{"formula": "NaCd11Zn11BO24", "sg": "P1", "xc": "B3LYP", "E_form [eV per atom]": -1.42}
{"formula": "tetragonal PbTiO3", "sg": "P4mm", "xc": "r2SCAN", "E_form [eV per atom]": -2.55, "expt.": "formation enthalpy -1198.7 kJ/mol (macedonite, 298.15 K)"}
{"formula": "Cs3Y2I9", "sg": "C2/c", "xc": "r2SCAN", "magnetic moment per atom [μ_B/atom]": 0.00}
{"formula": "Li2CuI3", "sg": "Cmc21", "xc": "HSE06", "calculated E_gap [eV]": 4.12}
{"formula": "LiBaGaN2", "sg": "P21/c", "xc": "r²SCAN+rVV10", "bulk elastic modulus [GPa]": 88}
{"formula": "SrCu3O4", "sg": "Cmmm", "case": "(1 1 1)-oriented surface", "xc": "r2SCAN", "E_surf [J/m2]": 0.80}
{"formula": "Rh2O3", "sg": "Pbcn", "xc": "r2SCAN", "shear elastic modulus [GPa]": 124, "Young's modulus (Y) [GPa]": 320}
{"formula": "IrPt", "sg": "P4/nmm", "xc": "r2SCAN", "shear elastic modulus [GPa]": 134, "Young's modulus (Y) [GPa]": 352}